Computed values

| formula | system | method | remark | result |
|---|---|---|---|---|
| low-cristobalite SiO2(101) (single-silanol coverage: 4.9 nm⁻²) | band of the torsion of OH bonded to Si (mixed with the Si-O stretch of OH bonded to Hf and Si; one mode per cell) at the reacting site before the step Hf-O-H* + SiH3(NiPr2) → Hf-O-SiH3* + HNiPr2 (earlier: HfCl4 binds at O-H and loses Cl as HCl, then H2O replaces the grafted group's Cl with OH, releasing HCl (three times)), 1.6 nm² per periodic cell | r²SCAN+rVV10 | such values missed their lab check in r2SCAN+rVV10 | harmonic wavenumber 839 cm-1 |
| c-silicon | carbon–aluminum defect pair (C_Si–Al_Si), charge -1, C3v symmetry, local vibrational mode: the highest of 2, 2-fold degenerate | PBEsol at r²SCAN's lattice | - | vibrational wavenumber in the harmonic approximation using a cell with 64 sites and a single k point 633 cm-1 |
| bare beta-Si3N4 (0001) | band of the antisymmetric C-H stretch of CH2 bonded to C and N (one mode per cell) at the reacting site after the step Hf(NEtMe)4 → Hf(NEtMe)3* + NEtMe*, 1.5 nm² per periodic cell | r²SCAN+rVV10 | such values missed their lab check in r2SCAN+rVV10; the product may have lower forms | harmonic wavenumber 2924 cm-1; anharmonic frequency (Morse estimate) 2785 cm-1; ω_harm (D in place of H) 2164 cm-1 |
| hydroxylated m-HfO2(-111) with 2.3 terminal and 2.3 bridging OH groups per nm² | band of the antisymmetric deformation of CH3 bonded to Si (6 modes per cell) at the reacting site after the step O-H* + SiMe3(NMe2) → O-SiMe3* + HNMe2, 1.3 nm² per periodic cell | DFT (PBEsol) | such values missed their lab check in r2SCAN+rVV10; the product may have lower forms | intensity-weighted ⟨ν̃_harm⟩ 1381 cm-1 |